| compound | symmetry | case | method | magnetization M [μB/atom] |
|---|---|---|---|---|
| Hf₂CuCeN₄ | Cmcm, orthorhombic | ε_biax = +0.8% in the (001) plane | HSE | 0.11 |
| FeScSrBaO₆ | F-43m, cubic | - | WC | 0.30 |
| CrCuBaF₆ | C2, monoclinic | - | GGA-PBEsol | 0.33 |
| VMnCoS₄ | Cm, monoclinic | moments aligned in the same direction | HSEsol | 0.43 |
| BiNiPd₆ | P4/mmm, tetragonal | uniaxially strained by +1% along [001] | HSE | 0.28 |
| Cr₃Sn₂Te₈ | C2/m, monoclinic | - | M06-SX | 0.69 |
| ScMnCl5 | C2/c | spins up-up-down-down | HSEsol | 0.00 |
| Gd2CN2O2 | P-3m1 | on the lattice of Ho2CN2O2 | rVV10+U+SOC | 1.99 |
| Sb₄MnSe₈ | R-3m, rhombohedral | - | MS0 | 0.31 |
| Mn3B4 | Immm | at 16 GPa | rSCAN | 0.94 |
| MnMg₂TeO₆ | P1, triclinic | moments aligned in the same direction | HSE | 0.50 |
| NiCo6Pt | P-6m2 | - | GGA-PBEsol | 1.36 |
| MnAgS₂ | P6₃/mmc, hexagonal | - | WC | 0.51 |
| Lu₅GdN₆ | C2/m, monoclinic | - | HSEsol | 0.58 |
| CrSiO3 | Pmma | spins up-up-down | r²SCAN+rVV10 | 0.27 |
| MnCu₂SiSSe₃ | Cm, monoclinic | - | PBEsol+SOC | 0.62 |